Simulation summary

| Formula | Space group | System | Method | Remark | Result |
|---|---|---|---|---|---|
| luzonite Ga3AlAs4 | P-43m | interstitial Pt, an ordered alloy | DD-RSH-CAM | a lower state may be missing; this method missed its lab check | highest stable charge 1 e; lowest stable charge 0.00 e |
| inward O diffusion at stepped Ru(101̄5) | - | the most weakly bound atom of an adsorbed layer of 14.8 O atoms/nm² (15 per cell), with the others left on the surface, from its most stable site up to 2.15 Å deep to that 2.15 to 4.3 Å deep | r2SCAN+rVV10 + harmonic transition-state theory on rescaled rev-vdW-DF2 geometries and vibrations | not checked against measurements | log10 of the rate constant in s⁻¹ (200 °C) -15.3; log10 of the rate constant in s⁻¹ (300 °C) -10.4; log10 of the rate constant in s⁻¹ (400 °C) -6.9 |
| β-silicon nitride | - | Tc dopant on a Si site (Tc_Si), charge -2, spin 1/2, about C1 symmetry, nucleus: Si with 4 N at 1.64 to 1.77 Å, 3.03 Å from the atom with the most spin | PBEsol on HSE06 geometries | the isotropic part lacks core polarization | isotropic ²⁹Si hyperfine coupling a -15.2 MHz; axial ²⁹Si hyperfine coupling b (A∥ = a + 2b) -1.41 MHz |
| gaseous AlH2Et | - | name: ethyldihydridoaluminium | G0W0@ωB97X-D3(BJ)//ωB97X-D3(BJ) | not checked against measurements | binding energy of occupied level 2 (counted from the highest, with levels of like energy grouped) 11.2 eV; binding energy of occupied level 3 (counted from the highest, with levels of like energy grouped) 12.6 eV; binding energy of occupied level 4 (counted from the highest, with levels of like energy grouped) 13.0 eV; binding energy of occupied level 5 (counted from the highest, with levels of like energy grouped) 13.9 eV; binding energy of occupied level 6 (counted from the highest, with levels of like energy grouped) 15.0 eV; binding energy of occupied level 7 (counted from the highest, with levels of like energy grouped) 15.3 eV |
| α-aluminum oxide | No. 167 | Mo dopant on an Al site (Mo_Al), charge 0, spin 3/2, about C3 symmetry, nucleus: O with 3 Al at 1.82 to 1.97 Å and 1 Mo at 2.03 Å, 2.03 Å from the atom with the most spin, mean of 3 alike | HSE06 | - | principal ¹⁷O hyperfine value (smallest in size) -1.59 MHz; principal ¹⁷O hyperfine value (middle in size) -3.29 MHz; principal ¹⁷O hyperfine value (largest in size) 3.89 MHz; core-polarization part of the isotropic ¹⁷O hyperfine coupling 2.02 MHz |
| Si dangling bond back-bonded to three Si atoms near the SiO₂/Si(001) interface (model 3) | - | 0.8 Å into the Si from interface 2, total charge 0, reaction: Si• + H2O → Si-OH + H | r2SCAN+rVV10 | one path at one site in one model; the bonds that change differ from those named; the released atom ends up bonded, not free; an end point may not be fully relaxed; the path dips below its end; the reactants have a lower arrangement; the products have a lower arrangement; not checked against measurements | reaction energy (final less initial state) 0.06 eV |
| 4H-SiC | P63mc | F on C's site next to Sc on Si's site, 4H polytype, charge +2, on the C site with 4 Si at 1.88 to 1.90 Å and the Si site with 4 C at 1.88 to 1.89 Å, atom: C with 3 Si at 1.83 to 1.84 Å and 1 Sc at 2.08 Å, 2.1 Å from the defect | HSE06 ΔSCF on r2SCAN geometries | such values missed their lab check | core-level C 1s binding-energy shift (relative to the same site in the perfect crystal) -0.26 eV; core-level C 1s binding-energy shift (relative to the mean over C's sites in the perfect crystal) -0.29 eV |
| ferroelectric orthorhombic hafnia | - | Ta–Zr defect pair (Ta_Hf–Zr_Hf), charge 0, spin 1/2, about C1 symmetry, nucleus: Hf with 7 O at 2.04 to 2.26 Å, 3.38 Å from the atom with the most spin | HSE06 | the electron may be partly the host's own | net spin on the atom (in its Voronoi cell) 0.006 electrons; net d spin on the atom (in its PAW sphere) 0.005 electrons |
| polar o-HfO₂ co-doped on the cation sublattice with Sc (6.25%) and P (6.25%) | - | stress-free, one quasi-random Hf28Sc2P2O64 cell | PBEsol | not checked against measurements | calculated band gap (counting any defect levels) 4.16 eV |
| N-substituted o-Hf₀.₅Zr₀.₅O₂ (Pca2₁, polar) with N on 3.12% of anion sites and compensating vacancies on 1.56% of O sites | - | (001) film at -2% biaxial strain, one quasi-random Hf16Zr16O61N2 cell | r2SCAN+rVV10 | - | mean Born effective charge of Hf 5.22 e; mean Born effective charge of Zr 5.29 e; mean Born effective charge of O -2.65 e; mean Born effective charge of N -3.13 e |
| a bilayer of GaSe-type GaInSe2 (Se-Ga-In-Se from the bottom) on GaSe-type GaInSe2 (Se-In-Ga-Se from the bottom) in AbbA AccA stacking | - | sites lettered from the bottom, anions in capitals | LDA | not checked against measurements | energy relative to AbbA BaaB stacking 68.16 meV per unit cell; interlayer spacing between the facing atomic planes 3.824 Å |
| amorphous In-Ga-Zn oxide (In:Ga:Zn = 2:3:1) | - | 36 Ga atoms, defect-free, quenched sample 5 | r²SCAN | such values missed their lab check; a learned potential made the glass | mean size of the quadrupole coupling C_Q of ⁷¹Ga (over all) 14.7 MHz; mean size of the quadrupole coupling C_Q of ⁷¹Ga (over the 23 bonded to 4 O) 14.6 MHz; mean size of the quadrupole coupling C_Q of ⁷¹Ga (over the 13 bonded to 5 O) 15.0 MHz |
| ordered AlSb₀.₇₅As₀.₂₅ | No. 215 | Ba dopant on an Al site (Ba_Al), an ordered alloy | r2SCAN+rVV10 | - | unpaired electrons (charge +1) 0.0; unpaired electrons (charge 0) 1; unpaired electrons (charge -1) 0.0; local moment on the Ba atom (charge 0, in its PAW sphere) 0.02 μB |
| AlHF* → AlH* + F* on the Al-terminated Ni₂Al₃(101̄1) surface | - | - | r2SCAN+rVV10//rev-vdW-DF2 | this method puts whole depositions too far uphill | reaction energy (each species adsorbed separately) -0.25 eV |
| amorphous Ga-Zn oxide (Ga:Zn = 1:5) | - | defect-free, quenched sample 7 | HSE06 ΔSCF on r2SCAN geometries | such values missed their lab check; a learned potential made the glass | change in the mean binding-energy difference O 1s less Ga 2p (relative to crystalline β-Ga2O3) -0.35 eV; change in the mean binding-energy difference O 1s less Zn 2p (relative to crystalline ZnO) -0.37 eV |
| O3 adsorbed on bare anatase TiO2(001) | - | coverage 0.78 per nm², intact | r2SCAN+rVV10 | the real surface's reconstruction is left out; the surface is metastable, as it has a lower form; at best metastable, as a reacted form is lower in r2SCAN+rVV10; a bond of the surface opens | shortest bond from adsorbate O to surface Ti 1.86 Å; shortest bond from adsorbate O to surface O 1.45 Å; largest change in O-O bond length on adsorption 0.185 Å |